Simulation summary

Q: What does ωB97M-V//r²SCAN+rVV10 give for the reaction Al* + 3 F* + NH3(g) → Al vacancy + AlF3(NH3)(g) at a top Al atom (originally bonded to 3 F and 3 O) on (0001) surface of fluorinated α-Al2O3, 10.2 F atoms/nm² (rebuilt surface, 1.37 nm² simulation cell) (remark: not checked against measurements; the starting site has a lower form; the surface has many rebuilt forms, and lower ones may exist)?
A: The overall reaction energy per removed atom is 2.78 eV.

Q: What does rev-vdW-DF2//r²SCAN+rVV10 give for HfCl4 adsorbed on a full inhibitor layer of CF3COOH (bound by CF3COOH + OH* → C2O2F3* + H2O; 3.4 per nm²) on amorphous SiO2 with 4.1×10¹⁴ OH/cm² (1.45 nm² of surface per supercell) (remark: not checked against measurements; one patch of a glass that a learned potential made; the slab has a lower form)?
A: The molecular adsorption energy, E(surface + molecule) − E(surface) − E(molecule) is -0.53 eV.

Task: estimate the harmonic transition-state theory on r²SCAN+rVV10//rev-vdW-DF2 result for the reaction Rh(CH3C(O)CC(CH3)O)(acac)* → Rh(acac)* + CH3C(O)CC(CH3)O* on Al/Rh-terminated RhAl(110) (acac: acetylacetonate) (remark: the same calculation in rev-vdW-DF2 missed its lab check on barriers; the barrier may be too low, as DFT didn't follow the whole path).
Answer: log10 of the forward rate constant in s⁻¹ at 200 °C 8.1, log10 of the forward rate constant in s⁻¹ at 300 °C 9.1, log10 of the forward rate constant in s⁻¹ at 400 °C 9.8 and log10 of the reverse rate constant in s⁻¹ at 300 °C, per site at unit coverages 5.7

Q: What does rev-vdW-DF2//PBE0-D3(BJ) give for the gas-phase reaction SiI3OH → SiI2O + HI (remark: the same calculation in ωB97M-V missed its lab check on main-group barriers; the saddle lies below the separated products)?
A: The activation enthalpy at 298 K (one step) is 191.1 kJ/mol.